First-principles data

crystal	space group	system	method	r2SCAN rms vibrational amplitude of V per Cartesian direction at 0 K [Å]	r2SCAN rms vibrational amplitude of V per Cartesian direction at 298 K [Å]
SnVO4	Cmmm, orthorhombic	element: V	harmonic phonons (r2SCAN, with PBEsol+U's Born charges)	0.0385	0.065